Simulation summary

Ni₂CuIn [I4̄m2, #119], (100) facet, 9.3 Å film | r²SCAN | calculated band gap Eg: 0.00 eV